Computed values

crystal & system & theory & remark & result \\
\hline
initially clean amorphous HfO$_2$ in which O is replaced by 2 Br, 2.5 per square nanometre & recoil ejection of HfBr from the surface, kick along the outward normal to the group HfBr as a whole with ligands that it shared with its neighbours, which has 3 Hf-O, 3 Hf-Br and 1 Br-Hf bonds to the surface and whose Hf lies 1.62 Å below the highest atom, 1.19 nm² cell at 0 K & r2SCAN & not checked against measurements; a learned potential made the glass & unrelaxed removal energy of neutral HfBr (all atoms fixed) 18.46 eV \\
initially bare Cu(110), then modified (added Br: 8.4 per nm²) & recoil ejection of Br from the surface, kick along the outward normal to the Br atom, which has 2 Br-Cu bonds to the surface and is outermost, 0.72 nm² cell at 0 K & RPBE on r²SCAN geometries & the same calculation in r2SCAN missed its lab check on differences between elements' cohesive energies & unrelaxed removal energy of neutral Br (all atoms fixed) 2.17 eV \\